Calculated properties

We ran r2SCAN meta-GGA on LaAu2InSn (space group P4/nmm, #129) and found that its ρ × λ (worst axis) is 22.9 ×10⁻¹⁶ Ω m².
When Hf2Au2Zn15 (space group R-3m, #166) is calculated with r2SCAN meta-GGA, the ρ × λ (worst axis) is 20.4 ×10⁻¹⁶ Ω m².
We ran r2SCAN meta-GGA on La3Ni6Zn5 (space group Immm, #71) and found that its ρ × λ (worst axis) is 30.9 ×10⁻¹⁶ Ω m².
We ran r2SCAN meta-GGA on Sr3Pt7Sn2 (space group R-3m, #166) and found that its ρ × λ (worst axis) is 41.1 ×10⁻¹⁶ Ω m².
When MgCo6As3P (space group Amm2) is calculated with r2SCAN meta-GGA, the ρ × λ (worst axis) is 302 ×10⁻¹⁶ Ω m².
When V2CoGe (space group P21/m, #11) is calculated with r2SCAN meta-GGA, the ρ × λ (worst axis) is 25.5 ×10⁻¹⁶ Ω m².
We ran r2SCAN meta-GGA on Ta3IrN (space group Cmcm) and found that its ρ × λ (worst axis) is 17.5 ×10⁻¹⁶ Ω m².
We ran r2SCAN+rVV10 on Ca4BiSbN (space group I4mm) and found that its ρ × λ (worst axis) is 46.8 ×10⁻¹⁶ Ω m².